Q: What does r²SCAN+rVV10 give for HfO2:(Gd,Ta) in the polar Pca2₁ phase, on 6.25% and 6.25% of cation sites respectively (stress-free, one quasi-random Hf28Gd2Ta2O64 cell, uniform polarization reversal with the polar and spacer layers swapping roles)?
A: The average displacement of the anions with respect to the cations is 0.573 Å and the effective charge per anion over the polarization reversal path is -1.95 e.

Task: estimate the LDA + Kubo-Greenwood on PBEsol geometries result for random substitution of nitrogen by hydrogen in tetragonal dimolybdenum nitride (space group I4_1/amd, tetragonal) (12.0 per 100 lattice sites, or 36% of the N sites, atoms at rest, averaged over directions) (remark: not checked against measurements; the perfect host distorts too; even the perfect host changes shape in PBEsol, so it may not keep this structure).
Answer: residual electrical resistivity 70.3 μΩ cm and residual electrical resistivity normalized by defect concentration 5.9 μΩ cm per % of sites

Q: What does optB88-vdW//rev-vdW-DF2 give for CH3CHOH* → CH2CHOH* + H* on Ru(0001) (remark: not checked against measurements)?
A: The reaction energy with each species adsorbed separately is -0.31 eV.

Task: estimate the r²SCAN molecular dynamics result for one impact of a neutral 75 eV Ar atom on monolayer of MoS2 (incident along the normal, aimed at a point 0.1 Å from the middle of the widest gap between the top atoms, on a line that passes 1.73 Å from S at the top and 1.87 Å from S at the top, slab at 0 K, at the moment of the greatest force on the projectile) (remark: one trajectory, not a mean).
Answer: force on the incident particle 15.6 eV/Å, projectile distance to the closest sulfur atom 1.90 Å, projectile depth below the topmost host atom (negative if above) -0.68 Å and projectile's kinetic energy 61.37 eV

Q: What does DFT-r2SCAN give for (30-32)[1-210] STGB in hcp Zr (remark: not checked against measurements)?
A: The perfect-crystal cleavage energy for the planes of the boundary is 3.48 J m-2.

Q: What does DFT-r2SCAN give for a Ga atom (bonded to 5 O; 3.78 Å from the defect) at interstitial H (charge +1; as a hydroxyl; nearest metals In at 2.5 Å, In at 2.7 Å, In at 2.7 Å, In at 2.9 Å and In at 3.0 Å) in amorphous In-Ga mixed oxide with a molar In-to-Ga ratio of 3:1 (remark: such values missed their lab check; a learned potential made the glass; includes a lasting rearrangement of the glass)?
A: The C_Q (e²qQ/h) of ⁷¹Ga is 8.7 MHz and the quadrupole asymmetry parameter η is 0.48.

Task: estimate the DFT-r2SCAN result for the recoil ejection of Si from the surface of Si(111), with one CH3 on each top Si atom (kick along the outward normal to the Si atom, which has 4 Si-Si bonds to the surface and lies 3.09 Å below the highest atom, 1.15 nm² cell at 0 K).
Answer: mean length of its Si-Si bonds to the surface (before the kick) 2.36 Å

Q: What does ωB97X-D3(BJ) give for gaseous MeNHNH2 (name: methylhydrazine)?
A: The ZPVE is 2.243 eV.

Q: What does r²SCAN+rVV10 give for the reaction SiH2I2(g) → SiH2I* + I* (dissociative adsorption) at the two atoms of one dimer (bare Ge and bare Ge) on otherwise H-covered Ge(001)-2×1 (2.56 nm² cell) (remark: this method missed its lab check on barriers)?
A: The activation barrier relative to the adsorbed state is 0.13 eV, the apparent barrier referenced to separated reactants is -0.53 eV, the barrier for the reverse reaction is 1.63 eV and the ΔE‡_overall, largest rise from any state to a subsequent one is 0.13 eV.

Q: What does RPBE-D3//r²SCAN+rVV10 give for HBr on aminated m-HfO2(001) (3.8 bridging NH2 and 3.8 bridging OH per nm²) (coverage 0.95 per nm², intact) (remark: not checked against measurements; the surface is metastable, as it has a lower form; at best metastable, as a reacted form is lower in r2SCAN+rVV10)?
A: The energy of adsorption, negative when adsorption is favorable is -0.29 eV.

Q: What does DFT-PBEsol give for polar orthorhombic ZrO2 whose cation sites are 6.25% Al and 6.25% Gd, with 3.12% of the O sites vacant to compensate (stress-free, one quasi-random Zr28Al2Gd2O62 cell) (remark: not checked against measurements; a more distorted form of the stress-free polar phase is lower)?
A: The bulk modulus (Voigt–Reuss–Hill average) is 183 GPa and the shear modulus (Voigt–Reuss–Hill average) is 80 GPa.

Task: estimate the B2GP-PLYP-D3(BJ)//ωB97X-D3(BJ) result for gaseous BMe2(NEtMe) (name: (ethylmethylamino)dimethylborane).
Answer: vertical ionization energy 8.85 eV

Task: estimate the DFT-r2SCAN result for an W atom inserted into amorphous Ta50C25N25 (relaxed from the largest voids, mean over sites) (remark: a learned potential made the glass).
Answer: Q_B(W), relaxed site 0.68 e, Bader volume of W at its equilibrium site 14.7 Å^3, W magmom, relaxed site 0.0 Bohr magnetons and relaxed NN distance around W 2.09 Å

Q: What does BEEF-vdW on rescaled rev-vdW-DF2 geometries give for subsurface B_i beneath Al/Sc-terminated Al3Sc(111) (1.1 B atoms/nm², most stable site 2.15 to 4.3 Å deep) (remark: the same calculation in rev-vdW-DF2 missed its lab check on pure metals; a host atom moved far off its site)?
A: The absorption energy of B relative to BH3(g) − 3/2 H2(g) (negative = exothermic) is 0.29 eV and the energy difference ΔE with respect to B at the surface adsorption site is 0.48 eV.

Q: What does B2GP-PLYP-D3(BJ)//ωB97X-D3(BJ) give for the dissociative (e,2e) reaction of gas-phase YCl2(NCO) leading to neutral YCl(NCO) and the Cl⁺ ion (remark: not checked against measurements)?
A: The reaction threshold energy from thermochemistry at 0 K is 18.13 eV.

Task: estimate the r²SCAN+rVV10 result for HfCp2Cl2 adsorbed on β-Si3N4(0001) with 6.0 F and 6.0 NH per nm² (coverage 0.67 per nm², intact).
Answer: surface deformation energy 0.04 eV, adsorbate deformation energy 0.01 eV, adsorbate-surface interaction energy relative to the deformed fragments -0.76 eV and nonlocal dispersion component of E_ads -0.47 eV

Task: estimate the DFT-HSE06 result for one excess H2O in molecular or dissociated (2 OH) form in a-InGaZnO (In/Ga/Zn = 4/1/1) (at a site beside a void where it rests at charge 0 as two hydroxyls, with O bonded to In at 2.29 Å, In at 2.30 Å, In at 2.36 Å, and O bonded to In at 2.16 Å, In at 2.26 Å, In at 2.29 Å, Fermi level at the conduction band minimum, against water vapour) (remark: a learned potential made the glass; not checked against measurements, and a related check on crystals missed; without dispersion; one site in one model; includes a lasting rearrangement of the glass).
Answer: defect formation energy, q = 0 -1.14 eV

Task: estimate the rev-vdW-DF2 result for decomposition of adsorbed CNH2 to adsorbed NH2 and adsorbed atomic carbon on Si-terminated NiSi2(111).
Answer: C–N distance in the transition state, breaking bond 2.29 Å, modulus of the imaginary harmonic frequency of the transition structure on a rigid slab 306 cm^-1, net QTAIM charge on the adsorbate in the transition state -1.99 e and ΔZPE‡ (forward) -0.08 eV

Q: What does DFT-HSE06 give for a substitutional phosphorus impurity at the nitrogen site in wurtzite gallium nitride (space group P6_3mc, hexagonal) (charge +1, spin 1/2, about C1 symmetry, nucleus: N with 4 Ga at 1.93 to 1.97 Å, 3.2 Å from the atom with the most spin)?
A: The ¹⁴N principal hyperfine coupling constant (smallest in magnitude) is 1.78 MHz, the ¹⁴N principal hyperfine coupling constant (middle by magnitude) is 1.80 MHz, the ¹⁴N HFC tensor principal value of greatest magnitude is 16.4 MHz and the core polarisation term of the ¹⁴N isotropic HFCC is -5.00 MHz.

Task: estimate the HSE06-D3(BJ)//r²SCAN+rVV10 result for the reaction GeH4 → GeH3* + H* (with the H going to the surface's O, opening one of the surface's Si-O bonds) on amorphous SiO2 with 4.1 OH/nm² (1.45 nm² cell) (remark: not checked against measurements; one patch of a glass that a learned potential made; the reference surface relaxed to a lower form; the slab has a lower form).
Answer: reaction energy to the adsorbed products, relative to the separated reactants 0.32 eV

Task: estimate the optB88-vdW//r²SCAN+rVV10 result for the reaction C4H9S* + H2 → BuSH + H* at a full inhibitor layer of butanethiol (bound by BuSH + OH* → C4H9S* + H2O; 3.0 per nm²) on hydroxylated monoclinic ZrO2(-111), with 4.5 bridging OH per nm² (1.33 nm² cell) (remark: r2SCAN+rVV10 missed its lab check on layers' densities and losses; the reference surface relaxed to a lower form; the surface rearranged as it relaxed).
Answer: reaction energy to the adsorbed products, relative to the separated reactants 0.73 eV, E(separated products) − E(separated reactants) 2.05 eV and reaction energy for desorption of the gaseous product 1.32 eV

Q: What does PBEsol on rescaled r²SCAN geometries give for a free-standing 1.07 nm thick (001) film of TiSi2 (space group Fddd) (with a the shortest axis and c the longest, 5 atomic layers, with 5.1 N atoms/nm² adsorbed in an ordered layer on the top face, 300 K, current along [1-10]) (remark: not checked against measurements)?
A: The ballistic conductance per width G/W at -0.2 eV relative to the Fermi level is 5.74 G₀/nm, the ballistic conductance per width G/W at -0.1 eV relative to the Fermi level is 4.78 G₀/nm, the ballistic conductance per width G/W at +0.1 eV relative to the Fermi level is 5.28 G₀/nm and the ballistic conductance per width G/W at +0.2 eV relative to the Fermi level is 5.97 G₀/nm.

Q: What does HSE06 on r²SCAN geometries give for an In atom (bonded to 5 O at 2.03 to 2.26 Å) in amorphous In-Ga-Zn-O (In:Ga:Zn = 1:4:1) (defect-free, quenched sample 1) (remark: such values missed their lab check, which had only other elements; a learned potential made the glass; the sign means little, as η is near 1)?
A: The quadrupole coupling constant C_Q of ¹¹⁵In is -254 MHz.

Task: estimate the PW6B95-D3(BJ)//ωB97X-D3(BJ) result for the product complex of the gas-phase reaction SiCl3(CH2CH2CH3) + Si(OCH3)(OSiH3)3 → SiCl2(OCH3)(CH2CH2CH3) + SiCl(OSiH3)3 (singlet; second reactant: a molecular model of a methoxy group; surface modeled: silica) (remark: not checked against measurements).
Answer: enthalpy relative to the separated reactants at 298 K -41.5 kJ mol⁻¹

Task: estimate the DFT-r2SCAN result for an isolated [111] wire in vacuum, 1.24 nm in diameter, of cubic tantalum (space group Im-3m, cubic) (19 atoms per repeat) (remark: this method missed its lab check on elements' work functions; magnetic here, unlike the bulk, perhaps spuriously).
Answer: electron work function 4.27 eV

Q: What does HSE06 on r²SCAN+rVV10 geometries give for a 3-layer stack of H-MoTe2 in AbA BcB AbA stacking (sites lettered from the bottom, anions in capitals) (remark: not checked against measurements)?
A: The calculated band-gap energy is 1.43 eV.

Task: estimate the DFT-r2SCAN result for slip by 1/6[11-2] on (111) in Pd (space group Fm-3m) (beside an intrinsic fault, as in twinning).
Answer: slip vector magnitude 1.596 Å

Task: estimate the ωB97M-V//ωB97X-D3(BJ) result for the formation of IrH(CH2CHCH2)(NH2)(CO)2 from Ir(CH2CHCH2)(CO)2 and NH3 by gas-phase oxidative addition (remark: this method missed its lab check on transition metals' reaction enthalpies; a species has a lower, rearranged form).
Answer: enthalpy of reaction at 298 K 41.7 kJ mol⁻¹, reaction free energy ΔG at 100 °C and 1 bar 99.2 kJ mol⁻¹, reaction free energy ΔG at 200 °C and 1 bar 114.5 kJ mol⁻¹, reaction free energy ΔG at 300 °C and 1 bar 129.5 kJ mol⁻¹ and reaction free energy ΔG at 400 °C and 1 bar 144.3 kJ mol⁻¹

Q: What does scalar-relativistic PBE0 give for a pair of neutral He and Ag atoms in vacuum (lowest electronic state found, relative to the separate atoms) (remark: not checked against measurements)?
A: The V(r = 1.3 Å) is 4.786 eV, the V(r = 1.4 Å) is 3.211 eV, the V(r = 1.5 Å) is 2.209 eV, the V(r = 1.6 Å) is 1.562 eV, the V(r = 1.8 Å) is 0.838 eV and the V(r = 2 Å) is 0.482 eV.

Q: What does binary-encounter-Bethe (BEB) theory on Hartree-Fock orbitals with an ωB97M-V threshold give for gaseous Ru(PhEt) (name: (ethylbenzene)ruthenium) (remark: not checked against measurements; Hartree-Fock's electronic state may differ from DFT's)?
A: The total electron-impact ionization cross section Q_ion(8 eV) is 0.637 Å², the total electron-impact ionization cross section Q_ion(10 eV) is 1.79 Å², the total electron-impact ionization cross section Q_ion(12 eV) is 3.28 Å², the total electron-impact ionization cross section Q_ion(15 eV) is 5.95 Å², the total electron-impact ionization cross section Q_ion(20 eV) is 11.0 Å² and the total electron-impact ionization cross section Q_ion(30 eV) is 18.3 Å².

Q: What does r²SCAN+rVV10 give for the band of the bend of OH bonded to two Al (mixed with the rock of CH3 bonded to Si; the lower in wavenumber of 2 such; 2 modes per cell) at the reacting site after the step O-H* + SiMe2(NMe2)2 → O-SiMe2(NMe2)* + HNMe2 on hydroxylated α-Al2O3(0001) surface with 15.3 bridging OH groups per nm² (1.4 nm² cell) (remark: the product may have lower forms; less sure, as it couples to atoms that were held)?
A: The weight of the assigned motion in the band is 62 %.

Q: What does ωB97X-D3(BJ) give for the gas-phase abstraction Ir(EtCp)(cod) + OH → Ir(cyclo[C(CHCH3)CHCHCHCH])(cod) + H2O (cod: 1,5-cyclooctadiene)?
A: The doublet TS entropy relative to isolated reactants (T = 298 K, p = 1 bar) is -144.1 J/(mol K) and the zero-point energy of the doublet transition state relative to the separated reactants is -2.9 kJ mol⁻¹.